Compound & System & Method & Remark & net growth per cycle of nickel at a deposition temperature of 100 °C [atoms/nm²] \\
\hline
two-step thermal ALD cycle Ni(dmap)2 → H$_2$O$_2$ depositing Ni on Ni(111) & doses: 10 Pa for 2 s then 100 Pa for 10 s, with 5 s purges, dmap: 1-dimethylamino-2-propoxide & a mean-field microkinetic model on optB88-vdW//rev-vdW-DF2 (worse than guessing on published processes) & this model missed its lab check; the model has no sink for the precursor's carbon, so any that stays limits growth; no growth of Ni, with solid C favoured; that may be false, as this functional puts deposition too far uphill & 0.00 \\